Calculated properties

Compound  Symmetry  System  Theory  Result
Yb16AlPt15Bi16  I-43m, cubic  -  DFT-r2SCAN  lattice constant a 13.45 Å
Ca2CdO3  -  (001) surface slab, about 10 Å thick ({110} on the underlying cubic axes), with Sr for the outermost Ca  PBEsol+D4  electron affinity 1.46 eV
Ti2TaZn  P4/mmm  (110) surface, 9.1 Å film  DFT-r2SCAN  mean distance to the nearest neighbour 2.724 Å; distance between the film's outermost nuclei 6.905 Å; shortest distance between two atoms 2.713 Å
CoCu2Al3 (11-20) surface  P3m1, trigonal  8.2 Å film  DFT-HSE06  density of states within about 0.2 eV of the Fermi level 0.267 states/eV per atom; spin polarisation near the Fermi level -2.89 %; largest spin moment on one atom 1.821 μB
Rb3RhF6  P-1, triclinic  neutral Rb-site vacancy (6-fold site), 30-atom cell  GAM  net spin moment of the cell 1 μB; largest spin moment on one atom 0.281 μB
CaBi2RuO6  R3  Cd substituting for Bi (site 1 of 2), 1 in 6  MACE-MPA-0 (machine-learned potential)  substitution energy 0.17 eV
SiN2 (110) surface  Pa-3, cubic  4.7 Å film  DFT-r2SCAN  calculated smallest direct gap 0.448 eV
MgBe2Te3 (010) surface  Cc, monoclinic  18.9 Å film  r2SCAN+D3(BJ)  surface energy 0.54 J/m2